* Sn$_{2}$GaIn$_{6}$ in C2/m: r²SCAN DOS at the Fermi level (SOC included) 0.39 per eV per atom
* BiIn$_{3}$La$_{12}$ in P4/mmm: r²SCAN calculated band-gap energy (incl. SOC) 0.00 eV
* C$_{10}$H$_{12}$Cl$_{2}$N$_{2}$Si in C2/c: r²SCAN+rVV10 single-crystal elastic constant C11 24.5 GPa, single-crystal elastic constant C12 14.9 GPa, single-crystal elastic constant C13 9.1 GPa, single-crystal elastic constant C22 18.3 GPa, single-crystal elastic constant C23 11.4 GPa, single-crystal elastic constant C33 16.0 GPa
* GaScMnS$_{4}$ in Pnma: r²SCAN shortest Ga–S distance 2.23 Å, shortest Mn–S distance 2.53 Å, shortest Sc–S distance 2.55 Å
* alluaudite-type Na$_{2}$Fe$_{3}$P$_{3}$O$_{12}$: r²SCAN+U net spin moment 0.00 μB/atom
* HgAgAc in P$\bar{6}$m2: r²SCAN CIELAB lightness L* 86, CIELAB red-green coordinate a* -2, b* coordinate in CIELAB colour space 19, chroma C* 19
* Sn$_{3}$PtPd$_{2}$Y$_{3}$ in P$\bar{6}$2m: r²SCAN reflectance at 450 nm 45 %, reflectance at 550 nm 45 %, reflectance at 633 nm 52 %, reflectance at 650 nm 55 %
* CuInZrS3 in P21/m: r²SCAN shifted to the HSE06 gap calculated onset–gap separation (E$_{onset}$ − E$_{gap}$) 0.38 eV, threshold energy for direct absorption of 10 per micrometer 2.26 eV, absorption coefficient at 589 nm from direct transitions 4.8 per μm, photovoltaic efficiency limit of a 0.5 μm film from direct optical transitions 24.3 %
* Al$_{9}$Pt$_{2}$Y in I4$_{1}$/amd: r²SCAN mean net atomic charge of Y from Bader analysis 1.60 e, mean net atomic charge of Pt from Bader analysis -4.35 e, mean net atomic charge of Al from Bader analysis 0.79 e
* V$_{3}$CrMg$_{2}$O$_{11}$ in P$\bar{1}$: r²SCAN+U shifted to the HSE06 gap threshold energy for direct absorption of 1 per micrometer 3.79 eV, calculated onset–gap separation (E$_{onset}$ − E$_{gap}$) 0.06 eV, threshold energy for direct absorption of 10 per micrometer 4.29 eV, absorption coefficient at 589 nm from direct transitions 0.00 per μm, photovoltaic efficiency limit of a 0.5 μm film from direct optical transitions 0.3 %
* Ti$_{2}$In$_{3}$FeO$_{10}$ in P2$_{1}$: r²SCAN+U m$_{h}$ at 7° to the (100) plane normal 2.8 m_e, hole band mass in a direction inclined at 7° to [001] 4.0 m_e, effective mass of holes in the b direction 16 m_e
* SnZrHf$_{2}$N in Cmcm: r²SCAN Hf 5d orbital occupancy per atom 2.9, barycentre of the filled part of the Hf 5d band referenced to the Fermi energy -2.55 eV, Zr 4d orbital occupancy per atom 2.9, barycentre of the filled part of the Zr 4d band referenced to the Fermi energy -2.37 eV, Sn 5s orbital occupancy per atom 1.3, barycentre of the filled part of the Sn 5s band referenced to the Fermi energy -8.51 eV
* C$_{30}$H$_{24}$CdN$_{4}$O$_{8}$ in P$\bar{1}$: r²SCAN+rVV10 atomic volume 9.8 Å³/atom
* SrNiAs in P63/mmc: r²SCAN real part of the dielectric function at 633 nm 1.2, imaginary dielectric function ε$_{2}$(633 nm) 5.9
* Sn$_{3}$Rh$_{4}$ScSr$_{2}$ in P$\bar{4}$m2, Mössbauer signal from 119Sn nuclei: r²SCAN mean isomer shift δ with respect to CaSnO$_{3}$ or SnO$_{2}$ 1.69 mm/s
* MoDyO$_{4}$Cl in C2/m: r²SCAN atomic volume 17.2 Å³/atom
* ZnCr$_{4}$V$_{5}$ in P4/mmm: r²SCAN single-crystal elastic constant C11 223 GPa, single-crystal elastic constant C12 66.0 GPa, single-crystal elastic constant C13 82.6 GPa, single-crystal elastic constant C33 217 GPa, single-crystal elastic constant C44 40.8 GPa, single-crystal elastic constant C66 53.0 GPa
* Nb$_{4}$SiC$_{2}$As in P$\bar{6}$m2: r²SCAN mean net atomic charge of Nb from Bader analysis 1.43 e, mean net atomic charge of Si from Bader analysis -0.93 e, mean net atomic charge of C from Bader analysis -1.85 e, mean net atomic charge of As from Bader analysis -1.11 e
* ordered Cs$_{1.5}$Rb$_{0.5}$WS$_{4}$ in P$\bar{3}$m1: r²SCAN+rVV10 atomic volume 34.4 Å³/atom
* HfSc$_{2}$Tl$_{2}$Te$_{6}$ in C2/m: r²SCAN+rVV10 mean net atomic charge of Tl from Bader analysis 0.52 e, mean net atomic charge of Sc from Bader analysis 1.69 e, mean net atomic charge of Hf from Bader analysis 1.87 e, mean net atomic charge of Te from Bader analysis -1.05 e
* ZnAgF$_{3}$ in R$\bar{3}$: r²SCAN average Bader volume of Ag 19.2 Å^3, average Bader volume of Zn 8.6 Å^3, average Bader volume of F 13.5 Å^3
* AlCdCe$_{3}$S$_{7}$ in P6$_{3}$: r²SCAN energy above the convex hull 20 meV atom⁻¹, cohesive energy of the solid 5.01 eV atom⁻¹, volumetric mass density 4.71 g/cm3
* K$_{2}$UB$_{2}$O$_{6}$ in R$\bar{3}$m: r²SCAN+U shortest B–O distance 1.38 Å, shortest U–O distance 2.25 Å, shortest K–O distance 2.89 Å
* MnLiSb in P4/nmm: r²SCAN zz component of the Li electric-field-gradient tensor in its principal axis system -0.02 ×10²¹ V/m², quadrupole asymmetry parameter for lithium 0.00, magnitude of the Li quadrupole coupling constant 0.019 MHz, position of the highest-frequency peak in the lithium NQR spectrum 0.009 MHz, zz component of the Mn electric-field-gradient tensor in its principal axis system 1.14 ×10²¹ V/m², quadrupole asymmetry parameter for manganese 0.00
* TaRb$_{3}$S$_{4}$ in Pnma: r²SCAN+rVV10 shifted to the HSE06 gap threshold energy for direct absorption of 1 per micrometer 4.00 eV, calculated onset–gap separation (E$_{onset}$ − E$_{gap}$) 0.16 eV, threshold energy for direct absorption of 10 per micrometer 4.12 eV, absorption coefficient at 589 nm from direct transitions 0.00 per μm, photovoltaic efficiency limit of a 0.5 μm film from direct optical transitions 0.0 %
* Pt$_{4}$La$_{2}$B in P2$_{1}$/m: r²SCAN atomic volume 20.3 Å³/atom
* NbSc$_{2}$C$_{2}$ in R$\bar{3}$m: r²SCAN Sc 3d orbital occupancy per atom 1.8, barycentre of the filled part of the Sc 3d band referenced to the Fermi energy -2.06 eV, Nb 4d orbital occupancy per atom 3.8, C 2p orbital occupancy per atom 3.3, barycentre of the filled part of the C 2p band referenced to the Fermi energy -3.13 eV
* MgSb in Pnma: r²SCAN+rVV10 ρ × λ (worst axis) 641 ×10⁻¹⁶ Ω m²
* AlAuMn$_{4}$C$_{2}$ in P$\bar{6}$m2: r²SCAN mean net atomic charge of Mn from Bader analysis 0.78 e, mean net atomic charge of Au from Bader analysis -0.64 e, mean net atomic charge of Al from Bader analysis 0.30 e, mean net atomic charge of C from Bader analysis -1.38 e
* C$_{34}$H$_{28}$O$_{16}$ in P$\bar{1}$: r²SCAN+SOC magnitude of the valence-band spin splitting 0.00 meV, valence-band spin-splitting coefficient α 0.00 eV Å, spin splitting of the conduction band 0.00 meV, CB spin-splitting coefficient α 0.00 eV Å
* Mg3GaAl in Immm: r²SCAN bare Drude plasma energy 5.30 eV, smallest eigenvalue of the unscreened plasma frequency tensor 4.31 eV, lowest volume plasmon energy E$_{p}$ 12.83 eV, Q$_{LSP}$ (−ε′/ε″) at 633 nm 0.74, solar absorptance of an opaque sample 23 %, fraction of daylight transmitted by a 10-nm-thick film 12 %
* Ru$_{4}$CrTi$_{3}$ in P4/mmm: r²SCAN 3d-projected local density of states at the Fermi level per eV per titanium atom 0.22, 3d-projected local density of states at the Fermi level per eV per chromium atom 0.68, 4d-projected local density of states at the Fermi level per eV per ruthenium atom 0.19